## monoclinic trizinc tellurate (P21/c)
r²SCAN shifted to the HSE06 gap results
direct absorption onset at α = 1 μm⁻¹: 3.90 eV
computed absorption onset relative to the band gap: 0.68 eV
direct absorption onset at α = 10 μm⁻¹: 4.56 eV
absorption coefficient at 589 nm from direct transitions: 0.00 per μm
ideal solar cell efficiency for a 0.5 μm thick absorber with direct absorption only: 0.4 %

## triclinic TlUH2F8 (P-1)
hybrid DFT (HSE06) results
computed energy gap: 4.3 eV

## Ag5Zn (P-62m)
DFT (r2SCAN) results
ε″ (interband, 3 eV): 1.3
ε″ (interband, 5 eV): 3.8

## orthorhombic Co5Ga (Cmmm)
DFT (r2SCAN) results
d ln μ/d ln V of the magnetic moment μ: 0.53
B: 181 GPa